Calculated properties

monoclinic Rh2CoSe6 (space group C2/m) by HSE06 hybrid DFT -> electronic DOS in a window of about ±0.2 eV centered on the Fermi energy 0.185 states/eV per atom
Hf3MoRu2, (110) surface slab, roughly 11 Å in thickness, outermost Ru sites occupied by Fe by r2SCAN meta-GGA -> electronic DOS in a window of about ±0.2 eV centered on the Fermi energy 0.736 states/eV per atom, spin polarisation near the Fermi level -26.17 %, maximum local spin moment 2.592 Bohr magnetons
orthorhombic TaNb2Mo3 (space group Cmmm), (010) face, d_slab = 6.9 Å by HISS+SOC -> electronic DOS in a window of about ±0.2 eV centered on the Fermi energy 0.694 states/eV per atom
tetragonal Sc5IrNi4 (space group P4/mmm) by vdW-DF2 -> electronic DOS in a window of about ±0.2 eV centered on the Fermi energy 0.640 states/eV per atom
ScRh2Si2 (space group I4/mmm), (100) surface, 7.9 Å film by DFT (PBEsol) -> electronic DOS in a window of about ±0.2 eV centered on the Fermi energy 0.526 states/eV per atom
hexagonal MgGa2 (space group P6_3/mmc), (0001) face, d_slab = 3.4 Å by r2SCAN meta-GGA -> electronic DOS in a window of about ±0.2 eV centered on the Fermi energy 1.308 states/eV per atom
molybdenum disilicide (MoSi2), (001) surface slab, roughly 8 Å in thickness, outermost Si sites occupied by As by WC -> electronic DOS in a window of about ±0.2 eV centered on the Fermi energy 0.713 states/eV per atom
trigonal Cu2Al3 (space group P-3m1), (11-20) face, d_slab = 6.1 Å by HISS (remark: doubtful) -> electronic DOS in a window of about ±0.2 eV centered on the Fermi energy 0.196 states/eV per atom
cubic LaYAgZn (space group F-43m), (110) face, d_slab = 12.9 Å by HSE06 hybrid DFT -> electronic DOS in a window of about ±0.2 eV centered on the Fermi energy 0.753 states/eV per atom
NiCu2Al2, (010) surface slab, ~7 Å thick ({001} of the parent tetragonal lattice), outermost Al replaced by Sn by DFT-LDA (remark: doubtful) -> electronic DOS in a window of about ±0.2 eV centered on the Fermi energy 0.450 states/eV per atom
monoclinic Ca2Cu2Sn (space group C2/c), (010) face, d_slab = 11.2 Å by r2SCAN meta-GGA -> electronic DOS in a window of about ±0.2 eV centered on the Fermi energy 0.350 states/eV per atom
TbCoO3 (space group Pnma), (100) surface, 5.5 Å film by DFT (PBEsol) -> electronic DOS in a window of about ±0.2 eV centered on the Fermi energy 1.378 states/eV per atom, spin polarisation near the Fermi level -98.23 %, maximum local spin moment 5.994 Bohr magnetons
Y2Pd6B (space group R-3m), (0001) surface, 13.9 Å film by HSE06 hybrid DFT -> electronic DOS in a window of about ±0.2 eV centered on the Fermi energy 0.383 states/eV per atom
tetragonal Pd4CuAl3 (space group P4/mmm) by HSE06 hybrid DFT (remark: doubtful) -> electronic DOS in a window of about ±0.2 eV centered on the Fermi energy 0.270 states/eV per atom
cubic MnRuCoSi (space group F-43m), (110) face, d_slab = 6.1 Å by r2SCAN meta-GGA -> electronic DOS in a window of about ±0.2 eV centered on the Fermi energy 0.623 states/eV per atom, spin polarisation near the Fermi level 21.17 %, maximum local spin moment 3.682 Bohr magnetons
tetragonal Ba2SrMg (space group P4mm), (110) face, d_slab = 6.0 Å by BEEF-vdW -> electronic DOS in a window of about ±0.2 eV centered on the Fermi energy 1.421 states/eV per atom
tetragonal Hf5RhSb2 (space group I4/mcm), (101) face, d_slab = 12.2 Å by HSE06 hybrid DFT -> electronic DOS in a window of about ±0.2 eV centered on the Fermi energy 0.638 states/eV per atom
WAl, (001) surface slab, t_film ≈ 12 Å, surface ∥ parent {100}_cubic, outermost Al → Pt by mTASK -> electronic DOS in a window of about ±0.2 eV centered on the Fermi energy 0.630 states/eV per atom
Hf2NbGa, (110) surface slab, roughly 7 Å in thickness, outermost Ga sites occupied by Zn by DFT-LDA (remark: doubtful) -> electronic DOS in a window of about ±0.2 eV centered on the Fermi energy 0.938 states/eV per atom
La4RhPd (space group P4/mcc), (101) surface, 4.7 Å film by r2SCAN meta-GGA -> electronic DOS in a window of about ±0.2 eV centered on the Fermi energy 0.983 states/eV per atom
1T-PdSe2 (space group P-3m1), sheet, 4 layers by DFT-LDA -> electronic DOS in a window of about ±0.2 eV centered on the Fermi energy 0.413 states/eV per atom
tetragonal Ta6CrRu (space group I4/mmm) by DFT (PBEsol) -> electronic DOS in a window of about ±0.2 eV centered on the Fermi energy 0.640 states/eV per atom, Voigt–Reuss–Hill shear modulus 92.73 GPa, E_Hill 245.6 GPa, C11 355.6 GPa, C12 185.2 GPa, C13 169.2 GPa
YZnSn2, (100) surface slab, roughly 9 angstroms thick by r2SCAN meta-GGA -> electronic DOS in a window of about ±0.2 eV centered on the Fermi energy 0.455 states/eV per atom
trigonal dititanium carbide (Ti2C) (space group P-3m1), (10-10) face, d_slab = 10.5 Å by r2SCAN meta-GGA -> electronic DOS in a window of about ±0.2 eV centered on the Fermi energy 1.004 states/eV per atom